Simulation summary

crystal & symmetry & method & result \\
\hline
Y4RhBi & P21/m & r2SCAN & B0 54 GPa \\
Cs3Rb3MgF8 & R-3m & r2SCAN & zz component of the Cs electric-field-gradient tensor in its principal axis system 16.0 ×10²¹ V/m²; asymmetry parameter of the electric field gradient at Cs 0.95; Cs NQCC (absolute value) 1.33 MHz; highest-frequency Cs NQR line 0.257 MHz; zz component of the Rb electric-field-gradient tensor in its principal axis system 9.04 ×10²¹ V/m²; asymmetry parameter of the electric field gradient at Rb 0.47 \\
Zr3Fe3CuGe2 & P-62m & r2SCAN & B0 137 GPa \\
CaScZn4 & Pmmm & r2SCAN & B0 64 GPa \\